When the decomposition of adsorbed Mo(N(CH3)2)(NH) to adsorbed Mo(NH) and N(CH3)2 on the (001) surface of β-Mo2N terminated by molybdenum and nitrogen is calculated with rev-vdW-DF2, the stretched Mo-N bond length in the TS geometry (bond breaking) is 2.98 Å, the magnitude of the TS imaginary frequency with the slab atoms held fixed is 201 cm-1, the Bader charge on the adsorbate in the transition state (net) is -0.79 e and the ZPVE correction to the forward barrier height is -0.05 eV.
When the reaction Mo(CH3C(CH2)(CH3)N)((CH3)3CN)(N(CH3)2)2* → Mo((CH3)3CN)(N(CH3)2)2* + CH3C(CH2)(CH3)N* on Mo(111) is calculated with rev-vdW-DF2 (remark: further bonds break past the saddle), the stretched Mo-N bond length in the TS geometry (bond breaking) is 2.69 Å, the magnitude of the TS imaginary frequency with the slab atoms held fixed is 86 cm-1, the Bader charge on the adsorbate in the transition state (net) is -2.23 e and the ZPVE correction to the forward barrier height is -0.03 eV.